When Ru substituting for Ir at the Σ5 (310)[001] symmetric tilt grain boundary in CsCl-type IrAl (substituting for Ir 2.1 Å from the boundary plane, one solute atom per 0.85 nm²) is calculated with r²SCAN (remark: not checked against measurements), the E_seg vs. substitutional solute in bulk IrAl (E_seg < 0: segregation favored) is 0.63 eV.